First-principles data

1. Al6P4SbAs (C222, #21): GW (G0W0 from r²SCAN) calculated band gap 1.95 eV
2. LaOs2Zn2C (P4/mmm, #123): PBEsol average volume per atom 15.7 Å3/atom
3. SrLa2SnO6 (R-3, #148): WC elastic stiffness constant C13 39.08 GPa, elastic stiffness constant C33 135.3 GPa, elastic stiffness constant C44 37.08 GPa, VRH Poisson's ratio 0.285, speed of sound (longitudinal, polycrystalline) 5.100 km/s, transverse elastic wave velocity in the polycrystal 2.796 km/s
4. NaAg3HfTe4 (P-43m): r2SCAN calculated band gap 2.01 eV